compound, space group, method, result
orthorhombic Cu₆AgAu₅, "Cmmm, #65", DFT-r2SCAN, E_f -0.03 eV per atom
orthorhombic C₁₂H₈N₂O₄S₃, "P2₁2₁2, #18", r²SCAN+rVV10, electron occupation of the 2p subshell per carbon atom 2.7; VBM-referenced center of mass of the occupied C 2p partial DOS -4.69 eV; electron occupation of the 1s subshell per hydrogen atom 0.7; VBM-referenced center of mass of the occupied H 1s partial DOS -5.59 eV; electron occupation of the 2p subshell per oxygen atom 4.4; VBM-referenced center of mass of the occupied O 2p partial DOS -3.75 eV
orthorhombic MoNi₂Pd, "Pmmm, #47", DFT-r2SCAN, magnitude of the Ni quadrupole coupling constant 14.6 MHz; max. NQR freq. (Ni) 7.31 MHz; V_zz(Pd) 8.04 ×10²¹ V/m²; EFG asymmetry parameter η at the Pd site 0.32; magnitude of the Pd quadrupole coupling constant 128 MHz; max. NQR freq. (Pd) 37.7 MHz
Zr4CuSi, P4/mcc, DFT-r2SCAN, E_f -0.44 eV per atom